crystal, symmetry, case, functional, remark, result
rhombohedral LiIrBi₂O₆, R3, -, DFT-r2SCAN, -, average DOS within approximately ±0.4 eV of the Fermi level 0.444 states/eV per atom
hexagonal LaZrNi₄Ga₂, P6̄m2, -, GAM, -, average DOS within approximately ±0.4 eV of the Fermi level 0.760 states/eV per atom
cubic Fe₁₁Si₅, Pm3̄m, "point defect Ga_Fe (next to 8 Fe), sublattice concentration 1/22", DFT-r2SCAN, -, average DOS within approximately ±0.4 eV of the Fermi level 0.622 states/eV per atom; spin polarization near the Fermi level 20.57 %; net spin magnetisation per cell 20.68 μB; highest spin moment of any atom 2.861 μB
monoclinic Lu₄PdAuCu₂, Pm, -, DFT-r2SCAN, -, average DOS within approximately ±0.4 eV of the Fermi level 0.625 states/eV per atom; Voigt–Reuss–Hill shear modulus 30.69 GPa; E_Hill 82.81 GPa; excess enthalpy over a mechanical mixture of Pmc21 Lu₂AuCu and Pmc21 Lu₂PdCu -0.291 meV atom⁻¹; ν (Hill average) 0.349; longitudinal sound velocity vl (polycrystalline) 3.423 km/s
monoclinic EuLaI₄, C2/c, -, DFT-HSE06, doubtful, average DOS within approximately ±0.4 eV of the Fermi level 0.119 states/eV per atom
tetragonal Pt₉Sn₂Bi, P4/mmm, -, r²SCAN+SOC, -, average DOS within approximately ±0.4 eV of the Fermi level 0.463 states/eV per atom
orthorhombic Ru₃CuAl₆, Amm2, "point defect V_Al⁰ (site 3 of 6), 30 atoms per supercell", DFT-PBEsol, -, average DOS within approximately ±0.4 eV of the Fermi level 0.384 states/eV per atom
orthorhombic RuSn₃Pb₅, Amm2, -, HISS, -, average DOS within approximately ±0.4 eV of the Fermi level 0.444 states/eV per atom
tetragonal La₂Rh₂Au, P4/mbm, -, HSE12s, -, average DOS within approximately ±0.4 eV of the Fermi level 0.497 states/eV per atom
hexagonal Ta₂Nb₂VN₅, P6̄m2, "neutral antisite vanadium on the Ta sublattice, 40 atoms per supercell", SOGGA, -, average DOS within approximately ±0.4 eV of the Fermi level 0.163 states/eV per atom
orthorhombic FeSN, Pmn2₁, -, DFT-PBEsol, -, average DOS within approximately ±0.4 eV of the Fermi level 0.360 states/eV per atom; spin polarization near the Fermi level -17.53 %; Voigt–Reuss–Hill shear modulus 171.5 GPa; E_Hill 414.1 GPa; highest Γ-point phonon frequency of the simulation cell 711.6 cm-1; highest spin moment of any atom 0.726 μB
tetragonal Cs₂AgPbBr₆, I4/m, -, DFT-HSE06, -, average DOS within approximately ±0.4 eV of the Fermi level 0.132 states/eV per atom